First-principles data

Lu15In4NbN20 in R3m, no. 160, point defect H_i by r²SCAN => H–host binding energy for a single guest atom -0.95 eV, volume occupied by a single inserted H atom 4.4 Å³, change in total magnetic moment of the cell on adding one H atom 0.00 μB
La6Mg23 in Fm-3m, no. 225, point defect H_i by r²SCAN (remark: in a cell of 29 atoms) => H–host binding energy for a single guest atom 0.79 eV, volume occupied by a single inserted H atom 0.7 Å³
MgAl2SnN4 in I-4, no. 82, point defect H_i by r²SCAN => H–host binding energy for a single guest atom -1.94 eV, volume occupied by a single inserted H atom 7.3 Å³, change in total magnetic moment of the cell on adding one H atom 1 μB
Tc9Al8Ge10 in I4mm, no. 107, point defect H_i by PBEsol => H–host binding energy for a single guest atom -0.81 eV, volume occupied by a single inserted H atom 3.4 Å³, change in total magnetic moment of the cell on adding one H atom 0.00 μB